1. cubic ordered Na0.75Li0.25Br (Pm-3m): PBEsol (remark: doubtful: the cell and its end members may not have kept one structure) ΔE_mix vs. Fm-3m NaBr and Fm-3m LiBr 21.99 meV per atom